crystal; symmetry; case; theory; calculated band gap [eV]; observed
Na3OCl; Pm-3m; on the lattice of Na3OBr; HSE06@PBE; 3.42; -
TaMoSe4; -; sheet, +2% uniaxial strain in its plane, at right angles to a shortest lattice vector, other dimensions held; LDA (VWN); 0.00; -
Ag2Sb2O3Se3; R3, #146; external pressure of 4 GPa; DFT (PBE); 0.00; -
GeSnO4; F-43m; -; PBE+U; 1.81; -
Hf2VCN2; P3m1, #156; -; DFT (PBEsol); 0.00; -
Pb2TiSnO6; P4mm, #99; uniaxial strain ∥ [110]: -2%; rVV10; 1.17; -
ordered Sn0.5Ge0.5; P3m1, #156; at the lattice parameters of InSn; WC+SOC; 0.00; -
Zr3TaSe8; P2/m; -; r²SCAN+D3(BJ); 0.00; -
ZnCdGaSc3O8; R3m, #160; at the lattice parameters of ZnCdGaAl3O8; PBE0+D3(BJ)-ATM; 6.08; -
YInN2; R-3m; -; DFT (PBE); 1.42; -
Zn3SSe2; I-4m2, #119; -; DFT (PBE); 1.36; -
MoAl2; P4/mmm, #123; +1.5% biaxial strain parallel to (001); DFT (PBEsol); 0.00; unstrained MoAl2 (phase not stated): band gap 0 eV (metallic, no gap)